Calculated properties

## SO$_{2}$ adsorbed on α-cristobalite SiO$_{2}$(101) with 2.4 × 10¹⁴ OSiMe3 and 2.4 × 10¹⁴ OH per cm², coverage 0.61 per nm², reacted: CH3SO2 (with CH3 from the surface, on Si)
ωB97M-V//r²SCAN+rVV10 results
remark: not checked against measurements; one of several forms of this termination; other products may be lower
reactive adsorption energy from the gas (negative if exothermic): -1.29 eV

## SiF$_{2}$ on OH/H-terminated Si(100)-(2×1), one of each per dimer, with the OH groups all on one side of the dimer row, coverage 0.85 per nm², reacted: SiOHF2 (with OH from the surface, on Si)
r²SCAN+rVV10 results
remark: not checked against measurements; other products may be lower
reactive adsorption energy from the gas (negative if exothermic): -2.67 eV